DFT results

Calculations on Ge2ON2 (space group #9) with r2SCAN yield a mean Bader charge (Ge) of 2.27 e, a mean Bader charge (O) of -1.29 e and a mean Bader charge (N) of -1.62 e.

With r2SCAN, we obtain for Ag2VO2(AsO4) (space group #2) a mean Bader charge (Ag) of 0.73 e, a mean Bader charge (V) of 2.29 e, a mean Bader charge (As) of 2.83 e and a mean Bader charge (O) of -1.10 e.

With r2SCAN+U, we obtain for NaUF5·H2O (space group #14) a mean Bader charge (Na) of 0.91 e, a mean Bader charge (U) of 2.93 e, a mean Bader charge (O) of -1.24 e, a mean Bader charge (H) of 0.62 e and a mean Bader charge (F) of -0.77 e.

Calculations on Nb2WMn (space group #225) with r2SCAN yield a mean Bader charge (Nb) of 0.61 e, a mean Bader charge (W) of -1.02 e and a mean Bader charge (Mn) of -0.20 e.

Calculations on RaLaZnAmO5 (space group #69) with r2SCAN yield a mean Bader charge (Ra) of 1.58 e, a mean Bader charge (La) of 2.07 e, a mean Bader charge (Zn) of 1.20 e, a mean Bader charge (Am) of 2.02 e and a mean Bader charge (O) of -1.37 e.

With r2SCAN, we obtain for Ti2MnIr (space group #123) a mean Bader charge (Ti) of 1.40 e, a mean Bader charge (Mn) of -0.68 e and a mean Bader charge (Ir) of -2.12 e.

With r2SCAN, we obtain for K4RuO4 (space group I4/m) a mean Bader charge (K) of 0.82 e, a mean Bader charge (Ru) of 1.38 e and a mean Bader charge (O) of -1.16 e.

With r2SCAN, we obtain for Co3Ni (space group P21/m) a mean Bader charge (Co) of 0.05 e and a mean Bader charge (Ni) of -0.16 e.

With r2SCAN, we obtain for Gd3Ag3GeSi2 (space group P-62m) a mean Bader charge (Gd) of 1.53 e, a mean Bader charge (Ag) of -0.46 e, a mean Bader charge (Ge) of -0.80 e and a mean Bader charge (Si) of -1.20 e.

With r2SCAN, we obtain for Sc4Rh7Si6 (space group #229) a mean Bader charge (Sc) of 1.67 e, a mean Bader charge (Rh) of -1.04 e and a mean Bader charge (Si) of 0.10 e.

With r2SCAN, we obtain for Ta2Pd9Sn (space group #123) a mean Bader charge (Ta) of 1.60 e, a mean Bader charge (Pd) of -0.43 e and a mean Bader charge (Sn) of 0.65 e.

Calculations on Bi2CdPtO6 (space group R3) with r2SCAN yield a mean Bader charge (Bi) of 1.92 e, a mean Bader charge (Cd) of 1.32 e, a mean Bader charge (Pt) of 1.57 e and a mean Bader charge (O) of -1.12 e.

With r2SCAN+rVV10, we obtain for C6H4Cl2N2NiO (space group #13) a mean Bader charge (Ni) of 1.19 e, a mean Bader charge (C) of 0.17 e, a mean Bader charge (O) of -0.30 e, a mean Bader charge (N) of -0.56 e, a mean Bader charge (H) of 0.11 e and a mean Bader charge (Cl) of -0.63 e.

With r2SCAN+rVV10, we obtain for TlH2I3 (space group #15) a mean Bader charge (Tl) of 0.66 e, a mean Bader charge (H) of 0.06 e and a mean Bader charge (I) of -0.26 e.

Calculations on Ca2MgTaO6 (space group #14) with r2SCAN yield a mean Bader charge (Ca) of 1.61 e, a mean Bader charge (Mg) of 1.76 e, a mean Bader charge (Ta) of 2.98 e and a mean Bader charge (O) of -1.33 e.

With r2SCAN, we obtain for K4EuSi3O9 (space group #40) a mean Bader charge (K) of 0.85 e, a mean Bader charge (Eu) of 1.63 e, a mean Bader charge (Si) of 3.30 e and a mean Bader charge (O) of -1.66 e.